First-principles data

## pristine Ru(0001), reaction SiH2(NEt2)2 → SiH(NEt2)2* + H* (SiH2(NEt2)2 = bis(diethylamino)silane) at a full inhibitor layer of butanethiol (bound by BuSH → C4H9S* + ½ H2; 5.7 per nm²), less one molecule per cell,, 1.57 nm² supercell
r2SCAN+rVV10 results
remark: an unconfirmed saddle
atoms-in-molecules (AIM) charge of the reacting Ru atom at the transition state: -0.27 e
atoms-in-molecules (AIM) charge of the reacting Si atom at the transition state: 2.33 e
atoms-in-molecules (AIM) charge of the reacting H atom at the transition state: -0.18 e